DFT results

[DFT (PBEsol)] Rh self-diffusion along the coincidence interface of Rh(111) with N-terminated wurtzite AlN(000-1), lattices matched 4:3 by surface cells, in-plane rotation 30°, AlN lattice strained to fit by -0.1% and -0.1% (remark: the same calculation in r2SCAN missed its lab check; an idealized interface; may depend on the cell's width): Rh self-interstitial E_m ∥ [-101] = 0.12 eV, Rh self-interstitial E_m ∥ [1-21] = 0.12 eV